Simulation summary

Within DFT (PBEsol), cubic CdF₂ (at a pressure of 4 GPa) is found to have a hole effective mass m_h* harmonically averaged over directions of 2.792 m0.
TaVO₅ (tantalum vanadium oxide) (space group Pm, no. 6) was studied in DFT (PBEsol), where its hole effective mass m_h* harmonically averaged over directions equals 2.040 m0.
Experimentally, SnTe (distorted NaCl) has a hole mass of 0.07 m_e. SnTe (tin telluride) (space group P6₃/mmc, no. 194) was studied in r2SCAN meta-GGA, where its hole effective mass m_h* harmonically averaged over directions equals 0.089 m0.
Within BLYP, Mg3CdO4 (space group Pm-3m) (+2% biaxial strain in the (001) plane, other dimensions held) (remark: doubtful) is found to have a hole effective mass m_h* harmonically averaged over directions of 0.685 m0.
Within PW91, Ta₂O₅ (tantalum oxide) (space group Pmm2, no. 25) (+2.4% isotropic strain within the (001) plane) is found to have a hole effective mass m_h* harmonically averaged over directions of 1.876 m0.
Within r2SCAN meta-GGA, La₂ScInO₆ (lanthanum scandium indium oxide) (space group Fm3̄m, no. 225) (remark: doubtful) is found to have a hole effective mass m_h* harmonically averaged over directions of 0.812 m0.
Ga2AlN3 (space group Cm) (+1.5% biaxial strain in the (001) plane) was studied in AM05, where its hole effective mass m_h* harmonically averaged over directions equals 0.552 m0.
Within DFT (PBEsol), K₂WO₄ (potassium tungsten oxide) (space group C2/m, no. 12) is found to have a hole effective mass m_h* harmonically averaged over directions of 3.073 m0.